Simulation summary

TlTiVO6 (space group P42nm) by HSE06 -> calculated least direct gap 1.92 eV, calculated band gap with spin-orbit coupling 1.93 eV, calculated least direct gap with spin-orbit coupling 1.93 eV